AlNbO4 (aluminium niobate) (space group I41md, #109) / revPBE0 / calculated E_g 4.48 eV
AsCa4ClTe2 (space group I4/mmm, #139) / r2SCAN / formation energy -1.90 eV per atom